Mg₆SO₃Se₂ (P1, #1), pressure: 3 GPa
functional: GGA-PBEsol
cell volume per atom: 15 Å³/atom